Calculated properties

HSE06 gives the (1 0 0) surface plane of NaBaAgSnSe4 (space group #82) (11.1 Å thin film) a surface energy of 0.2 J/m².
r2SCAN gives a substitutional Ni impurity at the Pt site (Ni_Pt) in PtZn7 (space group #225) (1-in-4 replacement) a density of states within about 0.4 eV of the Fermi level of 0.233 states/eV per atom.